Simulation summary

compound & space group & case & theory & work function φ [eV] \\
\hline
Ni$_{3}$Cu & I4/mmm, #139 & (100) face, 7.1 Å thick & DFT (PBE) & 4.81 \\